Computed values

compound & space group & case & functional & remark & result \\
\hline
Ti4MoC5 & R-3m & Si substituting for C (site 1 of 3), 1 in 20 & HSE12s & - & density of states within about 0.4 eV of the Fermi level 0.187 states/eV per atom \\
MgScIr2Ga2 & - & (11-20) film, about 9 Å thick & HSE & - & work function 4.39 eV \\
Ta$_6$V$_7$ & R$\bar{3}$m, No. 166 & - & PET-OMat-S (machine-learned potential) & - & energy of formation -0.08 eV per atom \\
Pd$_4$AgSn & - & (100)-oriented film, about 8 Å thick (on the ordered crystal's own axes), with Au for the outermost Pd & r²SCAN & - & work function 5.01 eV \\
YGaGe & P3m1, No. 156 & neutral missing Y atom (VY), 24-atom cell, from the pure elements & LAK & doubtful: it includes the strain energy of another functional's geometry & defect formation energy 2.54 eV \\
MgYCu$_2$ & Fm$\bar{3}$m, No. 225 & - & MGGAC & - & density of states within about 0.2 eV of the Fermi level 0.746 states/eV per atom; mean Fermi velocity 4.709 10⁵ m/s \\
Nb$_5$IrRh$_4$ & P4/mmm, No. 123 & - & GAM & - & density of states within about 0.2 eV of the Fermi level 0.858 states/eV per atom \\
AcLaS$_4$ & Cm, No. 8 & - & HSE & - & mean electron mass 0.54 electron masses \\
Ta3MoGa2C2 & P3m1 & Pb substituting for Ga (next to 6 Ga and 6 Ta), 1 in 8 & optB88-vdW & - & density of states within about 0.4 eV of the Fermi level 0.440 states/eV per atom \\
Sc$_6$AlN$_7$ & C2/m, No. 12 & neutral missing N atom (VN) (site 3 of 4), 42-atom cell, from the pure elements & PET-OMAD-S+D3(BJ) (machine-learned potential) & - & defect formation energy 4.25 eV \\
Be$_2$Cd$_2$Zn$_3$S$_7$ & Cm, No. 8 & - & GGA-PBEsol & - & calculated widest gap near the Fermi level 2.061 eV; calculated gap between filled and empty levels 2.061 eV \\
BaRuZnP & P4/nmm, No. 129 & - & r²SCAN & - & density of states within about 0.2 eV of the Fermi level 0.422 states/eV per atom \\